We ran r2SCAN meta-GGA on FeNi2Al4 [R-3m] and found that its heat of formation is -0.5 eV per atom.

We ran r2SCAN meta-GGA on Ca2In [Pnma] and found that its heat of formation is -0.5 eV per atom.